Calculated properties

## (01-12) surface of α-AlF3 at its hexacoordinate site, ligand transfer F* + HCl → Cl* + HF, which hands Cl to a top Al atom (originally bonded to 6 F), 1.92 nm² cell
r2SCAN+rVV10 results
remark: the saddle may be that of another motion
interatomic Cl-Al distance in the activated complex (bond made by the reaction): 3.53 angstrom
interatomic H-F distance in the activated complex (bond made by the reaction): 2.63 angstrom
H-Cl separation at the saddle point (bond broken in the reaction): 1.28 angstrom
F-Al separation at the saddle point (bond broken in the reaction): 1.89 angstrom
minimum possible magnitude of the TS imaginary frequency: 21 cm^-1